DFT results

formula & symmetry & functional & spectral width of the indefinite-permittivity range [eV] & ⟨ε$_2$^inter⟩ (800–2500 nm) \\
\hline
Mg4Pd2InAl & P-6m2 & r2SCAN & 0.25 & 16 \\
In4 Sn1 Sr5 & P4/mmm & r2SCAN & 0.00 & 23 \\
Au4 In1 Zn2 & Cmcm & r2SCAN & 0.00 & 55 \\
Sr4Pd3Ga & Pmm2 & r2SCAN & 0.00 & 25 \\
Ag2 Pd1 Sr2 & C2/m & r2SCAN & 0.00 & 25 \\
Br4 Cr1 Tl2 & I4/mmm & r2SCAN+U+rVV10 & 0.30 & 1.3 \\
Ca1 Pt1 Sn1 & P$\bar{6}$2m & r2SCAN & 0.00 & 29 \\
ScAg2Au & Pmmn & r2SCAN & 0.00 & 30 \\
CaPdGe2 & Immm & r2SCAN & 0.00 & 33 \\
Hf1 Zn2 Zr9 & P4/mmm & r2SCAN & 0.00 & 62 \\
trinickel diarsenide & Ibam & r2SCAN & 0.00 & 44 \\
Sr2AgAu4Al3 & P-4m2 & r2SCAN & 0.00 & 41 \\
Sr2Pd9Al16 & Immm & r2SCAN & 0.00 & 41 \\
Cu2 La1 Sn2 & P4/nmm & r2SCAN & 0.00 & 24 \\
Ca1 Ge2 Pt4 & P4$_2$/mnm & r2SCAN & 0.00 & 32 \\
Ag2 Zn5 & C2/m & r2SCAN & 0.00 & 40 \\
Mg3PdPt2In3 & P-62m & r2SCAN & 0.00 & 44 \\
Cu1 Mg1 Ni2 & I4/mmm & r2SCAN & 0.00 & 28 \\
Bi2 Ca3 O1 & Cmcm & r2SCAN+rVV10 & 2.22 & 0.57 \\
Ba1 Ge1 Pd2 & R$\bar{3}$m & r2SCAN & 0.93 & 6.0 \\
Ba2Pd4Bi3As & P-4m2 & r2SCAN+rVV10 & 0.00 & 31 \\
Au2 Ca2 Sr1 & Cmc2$_1$ & r2SCAN & 0.00 & 36 \\
Al1 Ca4 Zn1 & P4/mmm & r2SCAN & 0.00 & 29 \\
Al4 Au2 Ba3 & C2/m & r2SCAN & 0.00 & 32 \\
V3SiN & Cmcm & r2SCAN & 0.00 & 50 \\
ZrNi2Au & I-4m2 & r2SCAN & 0.06 & 13 \\
Ba2 Cu2 Rh1 & R$\bar{3}$m & r2SCAN+rVV10 & 0.00 & 28 \\
TiVCAs & P-6m2 & r2SCAN & 0.00 & 43 \\
Au4 Ba2 Bi1 In3 & P$\bar{4}$m2 & r2SCAN & 0.00 & 44 \\
Mo1 Nb3 Ta2 & Cmmm & r2SCAN & 0.00 & 24 \\
Co1 Cu2 Rh1 Sc4 & R$\bar{3}$m & r2SCAN & 0.00 & 28 \\
Cu3 Pt4 Si1 & I4/mmm & r2SCAN & 0.00 & 21 \\